Crystal & Space group & System & Functional & Remark & Result \\
\hline
IrAl3 & P63/mmc & free-standing (11-20) slab, 0.21 nm thick,, 1-atomic-layer slab, [1-100] transport direction, 300 K & PBEsol on rescaled r²SCAN geometries & not checked against measurements; partly reconstructed from the ideal cut & ballistic electrical conductance per unit width with a rigid -0.2 eV shift of the Fermi level 1.78 G₀/nm; ballistic electrical conductance per unit width with a rigid -0.1 eV shift of the Fermi level 2.87 G₀/nm; ballistic electrical conductance per unit width with a rigid +0.1 eV shift of the Fermi level 2.12 G₀/nm; ballistic electrical conductance per unit width with a rigid +0.2 eV shift of the Fermi level 2.04 G₀/nm \\
Nb & Im-3m & free-standing 0.7 nm thick (110) film, 3 atomic layers, with 6.4 O atoms/nm² adsorbed in an ordered layer on the top face, 300 K, current along [001] & RPBE on rescaled r²SCAN geometries & not checked against measurements & conductance per unit width in the ballistic limit 11.3 G₀/nm; G_ballistic/A 1.23 ×10¹⁵ S/m²; ballistic conductance per unit area normalised by its bulk value 0.651; relative conductivity σ/σ_bulk (constant-τ approximation, same τ for both) 0.454; ballistic conductance normalized to the clean-film value in the same crystallographic direction 0.716 \\